First-principles data

matlockite-type PbFBr, fixed PbFCl cell
functional: DFT-PBE
softest optical mode frequency at q = 0 (negative if unstable): 48.71 cm⁻¹
ε∞ (isotropic average): 5.486
directionally averaged long-wavelength refractive index: 2.342